When MoO2Cl2 adsorbed on a full inhibitor layer of acetic acid (bound by AcOH → C2H3O2* + ½ H2; 6.7 per nm²), less one molecule per cell, on bare (111) face of copper (slab cell with a surface area of 1.48 nm²) is calculated with r²SCAN+rVV10 (remark: it binds more strongly between the inhibitors), the closest Cl···O contact, Cl of the molecule to O of an inhibitor is 3.03 Å, the height of the precursor Mo atom above the topmost heavy atom of the undisturbed layer is 1.8 Å and the net Bader charge on the adsorbed molecule is -0.23 e.